Computed values

crystal; space group; method; remark; magnetic moment per atom [Bohr magnetons per atom]
Ir4ScErSi4; Pmma; GGA-PBE; 4f moments left out; 0.0
ZnBa2As2; Ibam; HSEsol; -; 0.0
AlCoVZr; F-43m; GGA-PBE; -; 0.8
VO2F; Pmn2_1; r2SCAN+U; -; 0.0
RuCr3Ba2As4; C2/m; r²SCAN; -; 0.0
Sc5Ca3N7; R3m; r²SCAN; -; 0.0
VMnSe2; R-3m; r²SCAN; -; 0.0
Au4TeI2; C2/m; r2SCAN+D4; -; 0.0
Sn6PtMn6; Amm2; r2SCAN+rVV10; -; 0.6
VIr3; Pm-3m; GGA-PBE; -; 0.0
YMn2H4; I41/a; r²SCAN; -; 0.0
CoCr5O9; P-1; r2SCAN+U; -; 0.0